Task: estimate the HSE06 result for the vacancy-Be pair (Va_N–Be_B) in h-BN (space group P6₃/mmc) (at the measured lattice, charge +1, spin 1/2, about Cs symmetry, nucleus: B with 3 N at 1.43 to 1.48 Å, 2.39 Å from the atom with the most spin, mean of 2 alike) (remark: this charge is never the stable one).
Answer: quadrupole coupling eQVzz/h of ¹¹B 3.58 MHz, field-gradient asymmetry η 0.34, net spin on the atom (in its Voronoi cell) 0.012 electrons, net s spin on the atom (in its PAW sphere) 0.003 electrons and net p spin on the atom (in its PAW sphere) 0.009 electrons